Computed values

We ran r2SCAN+rVV10 on the etch step (*NH)2(*O)SiF + HF(g) + H2O(g) → (*NH)(*O)SiF2···*NH2 + H2O(g) (HF adding across the Si-N back bond, with H2O as the proton's relay; NH in place of two of the site's O neighbours) on OH-terminated α-cristobalite SiO₂(101) (4.9 single silanols/nm²) (A = 1.63 nm² per surface cell) and found that its TS Bader partial charge on the reacting Si atom is 3.31 e, its TS Bader partial charge on the reacting N atom is -1.94 e, its TS Bader partial charge on the reacting F atom is -0.82 e and its TS Bader partial charge on the reacting O atom is -1.22 e.
We ran r2SCAN+rVV10 on the reaction N-H* + APTES → N-Si(OEt)2(C3H8N)* + EtOH (APTES = (3-aminopropyl)triethoxysilane) on amorphous Si3N4 with 4.3 NH2 and 4.3 NH per nm² (1.16 nm² cell) (remark: one patch of a glass that a learned potential made; the slab has a lower form) and found that its partial charge of the reacting Si atom at the transition state from Bader analysis is 3.19 e and its partial charge of the reacting O atom at the transition state from Bader analysis is -1.26 e.